Computed values

At the HSE06 level, P2RhRuSr [I-4m2] (remark: doubtful: it includes the strain energy of another functional's geometry) shows a formation enthalpy of -1.13 eV/atom.

According to r2SCAN, Al7Ga2W2 [C2/m] has a formation enthalpy of -0.06 eV/atom.

According to PET-OMAD-S (machine-learned potential), Cl2CsLi [P4/nmm] has a formation enthalpy of -1.95 eV/atom.

At the vdW-DF-C09 level, Ca3Si2SnSr3 [P-62c] (remark: doubtful: it includes the strain energy of another functional's geometry) shows a formation enthalpy of -0.62 eV/atom.

According to MACE-MPA-0+D3(BJ) (machine-learned potential), BeGeLiNaSe4 [I-4] has a formation enthalpy of -0.79 eV/atom.

According to PBEsol, Sr4Pd6Zn2Al7Ga [I-42m] has a formation enthalpy of -0.61 eV/atom.

According to TM, Au2MgScSi2 [P-6m2] (remark: doubtful: it includes the strain energy of another functional's geometry) has a formation enthalpy of -0.57 eV/atom.

At the MS-B86bl level, Au2MgSc3 [P4/mmm] (remark: doubtful: it includes the strain energy of another functional's geometry) shows a formation enthalpy of -0.63 eV/atom.

At the LDA level, TiNbMoZn [P4mm] (remark: doubtful: it includes the strain energy of another functional's geometry) shows a formation enthalpy of -0.15 eV/atom.

According to r2SCAN+D3(BJ), an atomically thin sheet of SSb2SeTe [C2/m] (1 layer) has a formation enthalpy of -0.20 eV/atom.

At the HSE06 level, IrRuSi2Y [I-4m2] shows a formation enthalpy of -1.22 eV/atom.

According to r2SCAN+D3(BJ)-ATM, HfMoO4 [I41/amd] has a formation enthalpy of -2.85 eV/atom.

According to PBEsol, Ca2In6Mg [P-3m1] has a formation enthalpy of -0.31 eV/atom.

According to r2SCAN, Rb2Cu2HfTe4 [C222] has a formation enthalpy of -0.88 eV/atom.

At the PBEsol level, Co2NiTi6W3 [Cmmm] shows a formation enthalpy of -0.21 eV/atom.

At the vdW-DF2 level, Co5Ni2Rh [Pmmn] (remark: doubtful: it includes the strain energy of another functional's geometry) shows a formation enthalpy of 0.10 eV/atom.